Calculated properties

SrPt3P (I4mm) by r²SCAN -> phonon contribution to the basal-plane electrical resistivity at 300 K 115.8 μΩ cm, phonon-limited resistivity along the c axis at 300 K 73.02 μΩ cm, λ 1.104, electronic MFP λe (T = 300 K) 1.577 nm
Ag2LaInSi (I4mm) by r²SCAN -> phonon contribution to the basal-plane electrical resistivity at 300 K 22.29 μΩ cm, phonon-limited resistivity along the c axis at 300 K 15.73 μΩ cm, λ 0.358, electronic MFP λe (T = 300 K) 9.626 nm
CuO (P4_2/mmc), under uniaxial strain of +1.2% in the [001] direction by GGA-PBEsol -> phonon contribution to the basal-plane electrical resistivity at 300 K 43.29 μΩ cm, phonon-limited resistivity along the c axis at 300 K 21.66 μΩ cm, λ 0.411, electronic MFP λe (T = 300 K) 3.825 nm
HfTiCSb (P-6m2), with the lattice vectors of HfZrCSb by GGA-PBEsol -> phonon contribution to the basal-plane electrical resistivity at 300 K 24.02 μΩ cm, phonon-limited resistivity along the c axis at 300 K 64.60 μΩ cm, λ 0.603, electronic MFP λe (T = 300 K) 4.115 nm
Ta2C (P-31m) by r²SCAN -> phonon contribution to the basal-plane electrical resistivity at 300 K 36.40 μΩ cm, phonon-limited resistivity along the c axis at 300 K 23.80 μΩ cm, λ 0.364, electronic MFP λe (T = 300 K) 6.460 nm; vs experiment: Ta2C (hexagonal L'3 type, P63/mmc): resistivity 80 μΩ cm; Ta2C (hexagonal): resistivity 80 μΩ cm
CaTiIr2 (P4/mmm) by r²SCAN -> phonon contribution to the basal-plane electrical resistivity at 300 K 5.567 μΩ cm, phonon-limited resistivity along the c axis at 300 K 4.523 μΩ cm, λ 0.130, electronic MFP λe (T = 300 K) 27.41 nm
Zr2AlN (R3m) by GGA-PBEsol -> phonon contribution to the basal-plane electrical resistivity at 300 K 21.11 μΩ cm, phonon-limited resistivity along the c axis at 300 K 42.02 μΩ cm, λ 0.330, electronic MFP λe (T = 300 K) 6.928 nm
Rh3Al (P6_3/mmc) by GGA-PBEsol -> phonon contribution to the basal-plane electrical resistivity at 300 K 32.46 μΩ cm, phonon-limited resistivity along the c axis at 300 K 34.90 μΩ cm, λ 0.374, electronic MFP λe (T = 300 K) 4.749 nm